ordered CuIn0.5Al0.5O2 in C2/m, ε_biax = +1% in the (001) plane | HSE06 | theoretical band gap: 2.29 eV
ZnWO4 in P2/c, +1.5% axial strain along [100] at fixed cross-section | HSE06@PBE | theoretical band gap: 4.73 eV